Cs3Np3ZrS8 in R-3m by HSE06 => computed E_g^dir 0.87 eV
monoclinic barium tin sulfide (Ba2SnS5) in P21/c by HSE06 => computed E_g^dir 3.05 eV, computed E_g (with SOC) 2.99 eV, computed minimum direct band gap with spin-orbit coupling 3.04 eV; vs observed: Ba2SnS5 (orthorhombic): band gap 2.38 eV
monoclinic cesium actinium protactinium sulfide (Cs2Ac2PaS6) in C2/m by r2SCAN+rVV10 => computed E_g^dir 0.87 eV, computed E_g (with SOC) 0.71 eV
tetragonal intermetallic VCrGa in I4mm by r2SCAN => computed E_g^dir 0.68 eV
triclinic C15H19NO5 in P-1 by HSE06 => computed E_g^dir 3.63 eV, computed E_g (with SOC) 3.63 eV
tetragonal gallium aluminum antimonide (GaAlSb2) in I-42d by GW (G₀W₀@r2SCAN) => computed E_g^dir 1.66 eV, quasiparticle residue at the top of the valence band 0.78, quasiparticle weight at the conduction band minimum 0.78, computed E_g (with SOC) 1.35 eV, computed minimum direct band gap with spin-orbit coupling 1.46 eV
Ba3Sc2O5I2 in I4/mmm by HSE06 => computed E_g^dir 4.90 eV, computed E_g (with SOC) 4.52 eV, computed minimum direct band gap with spin-orbit coupling 4.54 eV
monoclinic silver neptunium oxide (AgNpO4) in P21/c by HSE06 => computed E_g^dir 2.04 eV, computed E_g (with SOC) 1.59 eV, computed minimum direct band gap with spin-orbit coupling 1.64 eV